PET-OMAD-S (machine-learned potential) predicts that PbInSb (P6_3mc, hexagonal) (under biaxial strain of +1.5% in the (0001) plane) has a V/N of 31 Å^3/atom.

PBEsol gives InPt6Pd2 (Imm2, orthorhombic) (+2.25% biaxial strain in (100), no Poisson relaxation) a density of states N(E) averaged over approximately EF ± 0.2 eV of 1.093 states/eV per atom, an E_strained − E_unstrained of 23.01 meV/atom and a mean in-plane stress σ∥ (positive = tensile) of 9.974 GPa.

PBEsol gives MnCo7 (Fm-3m) (-0.5% biaxial strain in the (110) plane) a density ρ of 9.304 g/cm3, an average nearest-neighbor distance of 2.446 Å, a minimum first-shell coordination distance d_min of Mn of 2.446 Å, a longest Mn bond length in the first coordination shell of 2.465 Å and an ε⊥ (normal to the (110) plane) of 0.250 %.

HISS+SOC predicts that Cd2UO5 (C2/c, monoclinic) (under biaxial strain of +1% in the (001) plane) (remark: doubtful) has an electron effective mass of 7.61 m0.

r2SCAN predicts that tetragonal IrTi (+1.6% axial strain in the [110] direction) has a mean transverse strain ε_trans of -0.570 %.

r2SCAN gives Zr3C2 (P4/mbm, tetragonal) a V/N of 14 Å^3/atom.

r2SCAN predicts that Zn3IrHf4 (Pmmm, orthorhombic) has a calculated band gap Eg of 0.0 eV.

PBEsol gives Cr4Cu2CN (Pmm2) (+1.5% uniaxial strain along [001]) (remark: doubtful) a V/N of 10 Å^3/atom.

GW (G₀W₀@HSE06) gives CuRb2Cs3SbAs (R3m, rhombohedral) a calculated Eg (direct) of 2.216 eV.

PBEsol predicts that Mo2PbSrO8 (I-4, tetragonal) has a calculated band gap Eg of 2.9 eV.

BLYP gives Au2Ni7 (P-62m, hexagonal) a density of states N(E) averaged over approximately EF ± 0.2 eV of 1.849 states/eV per atom, a near-EF spin polarization of -81.25 % and a maximum spin magnetic moment on a single atom of 0.759 Bohr magnetons.

PBEsol gives Ni3Ti5 (P4/mmm, tetragonal) (+2.4% biaxial strain in (001), no Poisson relaxation) a density of states N(E) averaged over approximately EF ± 0.2 eV of 1.143 states/eV per atom, an E_strained − E_unstrained of 13.95 meV/atom and a mean in-plane stress σ∥ (positive = tensile) of 7.097 GPa.